* InGaZnO4 (amorphous), O atom (bonded to 2 In, 1 Ga and 1 Zn; 2.99 Å from the defect) at an O vacancy holding two H (charge +2; as one H on metal and a hydroxyl; the missing O was bonded to 1 In, 1 Ga and 1 Zn; nearest metals Ga at 1.8 Å, In at 2.4 Å, Zn at 2.5 Å, Zn at 3.0 Å and Ga at 3.6 Å): HSE06 on r²SCAN geometries (remark: such values missed their lab check; a learned potential made the glass) quadrupole coupling C_Q of ¹⁷O -2.12 MHz